Computed values

| compound | space group | theory | electron effective mass along the b axis [mₑ] | electron effective mass at 3° from [10$\bar{1}$] [mₑ] | electron effective mass at 23° from [101] [mₑ] |
|---|---|---|---|---|---|
| Pb2HgO2Cl2 | C2/m | r2SCAN+rVV10 | 0.40 | 0.46 | 1.0 |